Simulation summary

crystal, symmetry, system, theory, result, expt.
BaMgS₂, No. 62, "(001) surface, 20.7 Å thin film", rev-vdW-DF2, ionisation energy 5.88 eV, -
Al₆As₅Sb, No. 115, -, HSE, computed maximum bandgap in the neighbourhood of the Fermi energy 1.734 eV; computed highest occupied to lowest unoccupied eigenvalue gap 1.734 eV, -
Pt₅Ag₇, No. 6, -, HISS, DOS near E_F (about ±0.4 eV) 0.297 states/eV per atom, -
Hf4InC2Sb, P-6m2, "(11-20) surface, 8.3 Å film", PET-OMat-S (machine-learned potential), surface energy per unit area 1.84 J/m^2, -
Li2MgMnF6, R3, "Pt substituting for Li (site 1 of 2), 1 in 8", WC, computed highest occupied to lowest unoccupied eigenvalue gap 0.000 eV, -
Sc₃Pt₂Sn₃, No. 157, "neutral Sc-on-Sn antisite defect (Sc_Sn), supercell size: 24 atoms, reference: pure elements", GGA-PBEsol, formation energy 0.02 eV, -
t-ZrO₂, -, -, r²SCAN, cell length a 3.603 Å; c-axis length 5.226 Å, "a = 5.11 Å (tetragonal, face-centred fluorite-type cell)"
Pb2CdSe3, P-3m1, "(10-10) surface, 14.6 Å film", HSE, ionisation energy 5.13 eV, -